Computed values

transition-state theory on rev-vdW-DF2//r2SCAN+rVV10 (no better than guessing on published processes) predicts that the initial uptake of tetrakis(dimethylamido)hafnium after the inhibitor trimethoxy(propyl)silane (100 Pa; a full layer wherever it stays) on pristine W(110) against hydroxylated m-ZrO2(-111) carrying 4.5 μ-OH per nm² (P_prec = 10 Pa) (remark: this method missed its lab check on sticking probabilities; first steps on ideal surfaces, not a film's selectivity; this approach missed its lab check on selectivity; uptake on ZrO2 may be too low) has a log10 of the uptake rate on W(110) over that on ZrO2 (150 °C) of 35.3.
r²SCAN predicts that an O atom (bonded to 2 In and 2 Zn; 3.14 Å from the defect) at interstitial H (charge -1; as a hydroxyl; nearest metals Ga at 2.4 Å, In at 2.6 Å, Zn at 2.7 Å, In at 2.7 Å and In at 2.9 Å) in amorphous In-Ga-Zn oxide (In:Ga:Zn = 3:1:2) (remark: such values missed their lab check; a learned potential made the glass; metals trap two of the electrons, and in HSE06 such forms are almost never as stable as charge +1; includes a lasting rearrangement of the glass) has a quadrupole coupling C_Q of ¹⁷O of 1.23 MHz and a field-gradient asymmetry η of 0.44.
RPBE//r2SCAN+rVV10 predicts that the reaction CH3* → CH2* + H* (decomposition of an adsorbed fragment; the group's H moves to a surface Si atom that is two bonds from its site) at two neighbouring top atoms (Si-CH3 and bare Si) on otherwise H-covered 4H-SiC(0001) (0.98 nm² cell) (remark: r2SCAN+rVV10 missed its lab check on barriers) has an activation barrier of 1.36 eV and a reverse barrier of 0.70 eV.
optB88-vdW//rev-vdW-DF2 predicts that Mo(NH3)F6* → Mo(NH3)F5* + F* on the Mo/N-terminated β-Mo2N(001) surface (remark: this method puts whole depositions too far uphill) has a reaction energy (each species adsorbed separately) of -0.70 eV.